Computed values

LaSrNO in R3m by DD-RSH-CAM → theoretical direct gap Eg,dir 3.286 eV
D019 GaFe₃ by LDA → net magnetization 1.3 μB per atom
CdK₂GeSe₄ in I4̄2m by r²SCAN+D3(BJ) → directionally averaged hole effective mass (harmonic mean) 0.925 m_0
TiCu2Al in Fm-3m, +3% uniaxial strain along [110], other dimensions held by EAM (force field) → E_strained − E_unstrained 4.283 meV atom⁻¹, uniaxial stress (+ tensile, − compressive) 3.043 GPa
RuWTi₄ in P4/mmm by TPSS → formation energy per atom -0.2 eV/atom
Zr3Sc3Ru2Au4 in I4/mmm by HSE06 → atomic volume 19 Å3/atom
LiSrIrH6 in F-43m by r²SCAN (remark: without LO-TO splitting) → highest optical phonon frequency at Γ 2079 1/cm
MgSrSb in I4/mmm, at 2 GPa by HSEsol → theoretical energy band gap 0.0 eV
GaAlTe₃ in Cc, under biaxial strain of -2% in the (100) plane by PBEsol → lowest q = 0 optical phonon frequency ν_opt (minus sign if imaginary) 30.77 1/cm
PdOsAs in F4̄3m by r²SCAN+SOC → formation energy per atom 0.1 eV/atom
PdSn in P63/mmc by BLYP → density of states N(E) averaged over approximately EF ± 0.2 eV 0.618 states/eV per atom, avg. Fermi velocity vF 6.615 10⁵ m/s
SnNa₂F₆ in P3̄1m by PET-MAD-S 1.6 (machine-learned potential) → atomic volume 13 Å3/atom